| Formula | Symmetry | experiment | Theory | Formation energy per atom [eV atom⁻¹] |
|---|---|---|---|---|
| ε-TiH2 | I4/mmm | formation enthalpy = -144.3 kJ/mol (298.15 K) | DFT (PBEsol) | -0.60 |